RPBE//PBE0-D3(BJ) run on gas-phase reaction Co(Me-amd)2 → Co + CH3NC(CH3)N(CH3)N(CH3)C(CH3)NCH3, Me-amd: N,N'-dimethylacetamidinate (remark: not checked against measurements; a ground state's spin is unsure) finished: ΔH_rxn at 298 K = 423.1 kJ mol⁻¹
DFT-PBEsol run on perovskite phase of SrTiO3, (111) film at +3% biaxial strain, space group Cc, pseudocubic axes a ≤ b ≤ c (remark: not checked against measurements; omits the quantum motion that keeps real SrTiO3 non-polar) finished: average polar displacement of Ti along a = 0.124 Å, mean polar off-centring of titanium along the b axis = 0.099 Å, mean Ti polar displacement ⟨uc⟩ = 0.097 Å
r2SCAN with spin–orbit coupling + Boltzmann transport with a constant mean free path run on Ga7Pt3 (Im-3m), cell and coordinates from the r²SCAN meta-GGA (remark: the same calculation in r2SCAN missed its lab check; the mean Hall coefficient's sign depends on the scattering that is assumed) finished: effective carrier density derived from the magnitude of the averaged Hall coefficient at 295 K = 2.42 ×10²² cm⁻³, Hall mobility μH at 295 K per nanometer of mean free path = 1.41 cm²/(V s)
r2SCAN+rVV10 run on amorphous organosilicate dielectric (SiCOH) averaging 0.33 methyl groups per silicon atom (simulated as Si30C10O55H30), reaction Si-O + H2 → Si-H + H-O of one molecule with one Si-O bond, for a single site chosen for its low-energy product, bond length 1.63 Å, the Si under attack bound to 3 O and 1 C and the departing O to 2 Si at 145° to that bond (remark: the glass is a bond-switching model) finished: ΔE_ZPE (free gas + empty glass → pre-reactive complex) = 0.05 eV, ZPE correction to the TS energy (relative to the gas-phase molecule and the empty glass) = 0.13 eV, zero-point energy correction to the reaction energy (relative to the free gas and the empty glass) = 0.24 eV
rev-vdW-DF2 run on 3-atom nickel nucleus on α-cristobalite SiO2(101) bearing 4.9 single (non-geminal) silanols per nm², lowest-lying isomer found, unreacted with the support (remark: the same calculation in r2SCAN+rVV10 missed its lab check; rests on an intact structure that is metastable against reacting with the surface; the flat form isn't level) finished: island binding energy per atom with respect to well-separated adatoms (> 0 if bound) = 0.86 eV, energy per atom relative to the bulk metal = 2.51 eV
PBEsol on r2SCAN+rVV10 geometries run on SrTiO3 (perovskite, 4 f.u. cell, 1 La in place of Sr, 1 Al in place of Ti), lowest arrangement found, (110) film at -2% biaxial strain, space group Pm, pseudocubic axes a ≤ b (remark: not checked against measurements; for one orientation of the dopants; its symmetry isn't settled) finished: average Born effective charge of Sr along the a axis = 2.60 e, mean Sr BEC along b = 2.60 e, site-averaged BEC of Sr along c = 2.57 e, average Born effective charge of La along the a axis = 4.28 e, mean La BEC along b = 4.28 e, site-averaged BEC of La along c = 4.13 e
r2SCAN-D4/SMD//B3LYP-D4 with no outer waters run on aqueous conversion of [In(C4H5O6)(H2O)5]²⁺ (octahedral, singlet, ligand bound by 1 carboxyl O, protonated at alcohol O ×2 and carboxyl O) to [In(C4H5O6)(H2O)4]²⁺ (octahedral, singlet, ligand bound by 1 alcohol OH and 1 carboxyl O, protonated at alcohol O, carboxyl O and coordinated alcohol O), balanced by liquid water; ligand, in any protonation state: L-tartrate (remark: not checked against measurements) finished: standard Gibbs free energy change at 25 °C = 7.2 kJ mol⁻¹
PBEsol on HSE06 geometries run on β-Ga2O3, zinc incorporated on the gallium sublattice, charge 0, spin 1/2, on the Ga site with 4 O at a mean 1.84 Å, about Cs symmetry, nucleus: Zn with 4 O at 1.89 to 2.02 Å, part of the defect, 2.02 Å from the atom with the most spin (remark: the isotropic part lacks core polarization) finished: isotropic hyperfine coupling constant of ⁶⁷Zn = -17.5 MHz, Zn-67 anisotropic HFCC A_dip (A∥ = A_iso + 2A_dip) = 4.60 MHz
rev-vdW-DF2//r2SCAN+rVV10 run on bare (0001) face of ruthenium, tricarbonyl(trimethylenemethane)ruthenium adsorbed on a full inhibitor layer of pivalic acid (bound by tBuCOOH → C5H9O2* + ½ H2; 3.8 per nm²), less one molecule per cell,, lateral cell area: 1.57 nm² (remark: not checked against measurements; it binds more strongly between the inhibitors) finished: molecular E_ads, negative for exothermic adsorption = -0.43 eV
r2SCAN with semicore states run on amorphous InGaZnO4 with a low mass density of 5.53 g cm⁻³, Ga atom (bonded to 4 O at 1.83 to 1.90 Å), non-defective cell, melt-quench realization 6 (remark: such values missed their lab check; a learned potential made the glass; the sign means little, as η is near 1) finished: C_Q (e²qQ/h) of ⁷¹Ga = -19.3 MHz
r2SCAN-D4/SMD//B3LYP-D4 run on cleavage of the Si–O bond by the oxygen atom of NH2OH in a SiF3-OSi(OH)3 cluster representing SiO2 in water, 3 additional explicit H₂O, etchant at 1 mol L⁻¹, associative reaction path (remark: this method missed its lab check; the change with temperature is unreliable; a lower path may exist) finished: log10(k_Eyring/s⁻¹) per bond at 80 °C with 1 mol/L etchant = 6.8
B3LYP-D4/C-PCM run on transition state in the aqueous oxidation of the Si-H bond of Si(GeH3)(SiH3)2-H (a cluster model of SiGe) by H2O2, 3 further explicit waters, etchant at 1 mol/L, one-step oxidation; at this point: Si-O forms, H-O forms, Si-H breaks, O-O breaks and 4 H transfers finished: r(Si–H_leaving) = 1.643 Å, abs(ν_imag) = 826 cm-1, d(Si–O) of the forming bond = 2.874 Å, entering group–reaction centre–leaving group angle = 8 °